Simulation summary

* AlZnCu2Sc4 [R-3m], (11-20) surface plane, 4.6-Å-thick slab: r2SCAN+rVV10 surface energy 1.5 J/m2
* RuHfPb2O6 [I4/m], (100) surface plane, 5.6-Å-thick slab: HSE06 (remark: doubtful: the run may have ended in a false, metastable or unconverged electronic or spin state) calculated band gap 2.0 eV